When the V_Fe⁰ defect in LuFe₂Si₂ (lutetium iron silicide) [I4/mmm] (25-atom cell, from the pure elements) is calculated with MACE-MPA-0 (machine-learned potential), the E_f is 1.41 eV.